Computed values

CuAu2AsSe4 (I-42m) was studied in PBEsol, where its formation energy per atom equals 0.04 eV/atom.